- HfZr5C2N4 (space group Pm): optB88-vdW (remark: doubtful: it includes the strain energy of another functional's geometry) ΔH_mix relative to Hf₃CN₂ (P21/m) and Zr₃CN₂ (P21/m) 0.038 meV per atom